First-principles data

monoclinic GeSi5Ta3 (No. 5) by r2SCAN => average energy of a set of vacancies 1.66 eV
TaRh (P4/mmm) by r2SCAN => average energy of a set of vacancies 2.22 eV
hexagonal AlGeTi6 (No. 187) by r2SCAN => average energy of a set of vacancies 2.00 eV
monoclinic NbSb4TiZn2Zr8 (No. 5) by r2SCAN+rVV10 => average energy of a set of vacancies 2.05 eV
cubic AlCo2Sc (No. 225) by r2SCAN => average energy of a set of vacancies 1.36 eV
hexagonal Fe3Mn3Nb2Si2Zr2 (No. 187) by r2SCAN => average energy of a set of vacancies 2.61 eV
Sc2NiCu3 (R-3m) by r2SCAN => average energy of a set of vacancies 1.16 eV
hexagonal LaNi2Pt3 (No. 191) by r2SCAN => average energy of a set of vacancies 1.73 eV
rhombohedral Al3CoNb2 (No. 166) by r2SCAN => average energy of a set of vacancies 2.60 eV
hexagonal Ge3Sc3Ti2 (No. 193) by PBEsol => average energy of a set of vacancies 2.54 eV
monoclinic GeSi7Zr8 (No. 6) by r2SCAN => average energy of a set of vacancies 2.29 eV
KLi9Ba17Sc9Si18 (Pmm2) by r2SCAN+rVV10 => average energy of a set of vacancies 1.75 eV
tetragonal AlRu4Si2Ti (No. 123) by r2SCAN => average energy of a set of vacancies 2.40 eV
tetragonal Ru2TiV2 (No. 139) by r2SCAN => average energy of a set of vacancies 2.03 eV
tetragonal TcV4 (No. 87) by r2SCAN => average energy of a set of vacancies 3.32 eV
HfRh3 (Pm-3m) by r2SCAN => average energy of a set of vacancies 2.54 eV
trigonal Tc3TiV2 (No. 164) by r2SCAN => average energy of a set of vacancies 3.08 eV
cubic AlMn2V (No. 225) by r2SCAN => average energy of a set of vacancies 1.96 eV
Zr2Cu2GeSi (P21/m) by r2SCAN => average energy of a set of vacancies 1.90 eV
monoclinic RuSi3Y3 (No. 12) by r2SCAN => average energy of a set of vacancies 1.98 eV
rhombohedral Be3CoTi4 (No. 166) by r2SCAN => average energy of a set of vacancies 1.41 eV
orthorhombic Ir2ReTa (No. 25) by r2SCAN => average energy of a set of vacancies 2.60 eV
orthorhombic Mg4Sn4Sr3 (No. 71) by r2SCAN => average energy of a set of vacancies 1.07 eV
rhombohedral AlHfRe3Sc (No. 160) by r2SCAN => average energy of a set of vacancies 3.34 eV
monoclinic GaNb3Si5 (No. 5) by r2SCAN => average energy of a set of vacancies 2.81 eV
hexagonal BaPtSb (No. 187) by r2SCAN+rVV10 => average energy of a set of vacancies 1.77 eV
orthorhombic MoRuSi (No. 62) by r2SCAN => average energy of a set of vacancies 1.85 eV
orthorhombic GeSbSm2 (No. 63) by r2SCAN => average energy of a set of vacancies 1.82 eV
B2 CuSc by r2SCAN => average energy of a set of vacancies 1.55 eV
orthorhombic ReRh (No. 57) by r2SCAN => average energy of a set of vacancies 2.84 eV
trigonal CuLaSi2SrZn (No. 156) by r2SCAN => average energy of a set of vacancies 1.91 eV
tetragonal Ni16Sb2Sn14Zr15 (No. 121) by r2SCAN => average energy of a set of vacancies 2.54 eV